| formula | space group | method | result | measured |
|---|---|---|---|---|
| Ba6N3Br2Cl | P-3m1 | r2SCAN+rVV10 | ab-plane hole mass 1.9 m0; hole eff. mass (c direction) 3.7 m0 | - |
| Ta4HfBa3O15 | Pc | r2SCAN | EFG Vzz (Hf) -27.0 ×10²¹ V/m²; EFG asymmetry (Hf) 0.73; Hf NQCC (absolute value) 2198 MHz; highest nuclear quadrupole resonance frequency of hafnium 444 MHz | - |
| YSc2Pt9 | P4/mmm | r2SCAN | ε2 at 3 eV excluding the intraband (Drude) term 24; ε2 at 5 eV excluding the intraband (Drude) term 10 | - |
| CrFeNiO4 | P21 | HSE06 | maximum absolute site-projected moment within Fe spheres 4.03 μ_B; maximum absolute site-projected moment within Cr spheres 2.45 μ_B; maximum absolute site-projected moment within Ni spheres 1.66 μ_B; maximum absolute site-projected moment within O spheres 0.17 μ_B | - |
| FeBaI4 | I4122 | r2SCAN+U+rVV10 | mean atoms-in-molecules (AIM) basin volume for Ba 28.7 Å³; mean atoms-in-molecules (AIM) basin volume for Fe 15.8 Å³; mean atoms-in-molecules (AIM) basin volume for I 53.9 Å³ | - |
| HfP2Se6 | Fdd2 | HSE06 | calculated band-gap energy 2.57 eV | - |
| Pb2CuB2O6 | P21/c | r2SCAN+U | convex hull distance ΔE_hull 0.0 meV per atom; mass density 7.08 g/cm3; formation energy E_f calculated with spin–orbit coupling (SOC) -1.839 eV per atom | density 7.172 g/cm³ (X-ray density) |
| Mg3FeRh4 | Pmmm | r2SCAN | total magnetic moment per atom 0.00 μB/atom | - |